DFT results

According to r2SCAN+rVV10, a shorted capacitor of polar (Pca21) HfO2 (001) between Hf(0001) electrodes (8 cation planes thick, hcp Hf strained to fit the film, abrupt single-domain model, polarization counted from cubic fluorite, at the interface that the polarization points toward) (remark: not checked against measurements; the electrode is strained by up to 5.6%) has a number of contacts per unit area between film O and electrode Hf atoms of 12.7 per nm², a shortest O(film)–Hf(electrode) distance of 2.11 angstrom, an average contact length d_avg from oxygen in the film to hafnium in the electrode of 2.22 angstrom, an areal number density of hafnium–hafnium contacts between film and electrode of 33.1 per nm², a nearest film hafnium to electrode hafnium distance of 2.99 angstrom and a mean interatomic distance for film–electrode Hf···Hf contacts of 3.47 angstrom.